First-principles data

Calculations on Ba-doped SrTiO3 perovskite (3 Ba replacing Sr per 4 f.u.) (lowest arrangement found, (111) film at +2% biaxial strain, space group Pm, pseudocubic axes a ≤ b ≤ c, single domain at 0 K and fixed strain) with LDA (remark: the same calculation in r2SCAN+rVV10 missed its lab check; for one orientation of the dopants; the cell is polar, so this may be a frozen ferroelectric's response; omits the quantum motion that keeps real SrTiO3 non-polar) yield a mean static permittivity of 64.2, a static permittivity normal to the film of 58.9, a static permittivity along a of 54.8, a static permittivity along b of 68.9 and a static permittivity along c of 68.9.